DFT results

monoclinic Sr$_2$LuWO$_6$ [C2/m] was studied in r2SCAN, where its density of states within about 0.4 eV of the Fermi level equals 0.370 states/eV per atom. Within HSE06, a $\mathrm{Sc_{i}}$ (q = 0) center in trigonal MgScSe$_2$ [P$\bar{3}$m1] (36-atom simulation cell) is found to have a density of states within about 0.4 eV of the Fermi level of 0.345 states/eV per atom. TaIrNi4 [F-43m] was studied in r2SCAN, where its density of states within about 0.4 eV of the Fermi level equals 1.004 states/eV per atom. A $\mathrm{Ge_{Al}}$ center in tetragonal Rh$_3$Al [I4/mmm] (on 1 of 8 sublattice sites) was studied in r2SCAN, where its density of states within about 0.4 eV of the Fermi level equals 0.835 states/eV per atom.